Calculated properties

Formula & Space group & System & measured & Method & Remark & Result \\
\hline
CaHfIrAl & F-43m, no. 216 & - & - & PET-OMat-S (machine-learned potential) & - & Voigt–Reuss–Hill shear modulus 45.81 GPa; aggregate Young's modulus Y (VRH) 121.7 GPa; C11 173.7 GPa; C12 90.43 GPa; C44 48.81 GPa; VRH Poisson's ratio 0.328 \\
Sr₂Au₄ZnAgAl₄ & C2/m, no. 12 & external pressure of 2 GPa & - & DFT (r2SCAN) & - & N(E) within ~0.4 eV of E_F 0.301 states/eV per atom \\
AgZr₃ & I4/mmm, no. 139 & - & - & HISS & - & N(E) within ~0.2 eV of E_F 0.985 states/eV per atom; average Fermi velocity 3.205 10⁵ m/s \\
Nb₂TiSnS₈ & P-1, no. 2 & - & - & r2SCAN+D3(BJ) & - & lattice parameter a 6.732 angstrom; unit-cell parameter b 6.762 angstrom; unit cell dimension c 7.027 angstrom; D_calc 4.064 g/cm3; nearest-neighbor distance averaged over all atoms 2.465 angstrom; average distance from Nb to its 6 nearest neighbors 2.476 angstrom \\
Ca₄Zn & I4/mmm, no. 139 & using the Sr₄Zn cell parameters & - & AM05 & - & N(E) within ~0.2 eV of E_F 1.016 states/eV per atom \\
CaIn2O4 & Cmcm & - & - & DFT (PBEsol) & - & enthalpy of formation -2.05 eV/atom \\
Cs₄BiAsSb₄ & Fmm2, no. 42 & - & - & r2SCAN-L & doubtful & m_e* 1.77 m0 \\
InGaAlBAs₄ & I-4, no. 82 & - & - & GFN1-xTB (tight binding) & without LO-TO splitting & highest-frequency Γ mode without LO–TO splitting 541 1/cm \\
MgCdZnS₃ & P3m1, no. 156 & - & - & MACE-MPA-0 (machine-learned potential) & - & enthalpy of formation -0.94 eV/atom \\
Cs₂LiAlH₆ & P-3m1, no. 164 & - & - & TASK & - & computed energy band gap 5.28 eV \\
GeGaSbSe & P3m1, no. 156 & - & - & rev-vdW-DF2 & without LO-TO splitting & highest-frequency Γ mode without LO–TO splitting 278 1/cm \\
In5As2P3 & R3m & - & - & DFT (r2SCAN) & - & D_calc 5.056 g/cm3; nearest-neighbor distance averaged over all atoms 2.579 angstrom; lattice parameter a 4.234 angstrom; unit cell dimension c 51.84 angstrom; average In-site bond length (4 nearest neighbors) 2.593 angstrom \\
tetragonal zircon BiVO₄ & I4₁/amd, no. 141 & - & BiVO4 (C2/c): bulk modulus = 150 GPa & DFT (r2SCAN) & - & bulk modulus K 126 GPa \\
ScAlN₂ & P-4m2, no. 115 & external pressure of 2 GPa & - & DFT (LDA) & - & computed energy band gap 1.96 eV \\
ZrTa₂C & Cmmm, no. 65 & - & - & PET-OMat-S (machine-learned potential) & doubtful: the cell is unstable against strain in DFT & Voigt–Reuss–Hill shear modulus 62.18 GPa; aggregate Young's modulus Y (VRH) 168.0 GPa; VRH Poisson's ratio 0.351; polycrystalline longitudinal sound velocity 4.803 km s⁻¹; polycrystalline transverse sound velocity 2.300 km s⁻¹; Debye temperature from elastic constants 302.9 K \\
ScAlSi & P-62m, no. 189 & - & - & SG4 & - & N(E) within ~0.2 eV of E_F 0.428 states/eV per atom \\